atomic H adsorbed on Ru(10-15) precovered with 1.8 chd per nm², 1.69 nm² cell, chd: 1,3-cyclohexadiene by rev-vdW-DF2 (remark: this method missed its lab check on clean surfaces; the clean surface's cell may differ in width) => coverage-induced change in adsorption energy from the clean surface (positive if weaker) 0.00 eV
adsorbed COOH on the rhodium (211) surface already bearing 1.7 methylcyclopentadienyl groups per square nanometer, supercell area of 1.78 nm² by RPBE//rev-vdW-DF2 (remark: the same calculation in rev-vdW-DF2 missed its lab check on clean surfaces; the layer has a lower arrangement that the search missed; the clean surface's cell may differ in width) => coverage-induced change in adsorption energy from the clean surface (positive if weaker) -0.21 eV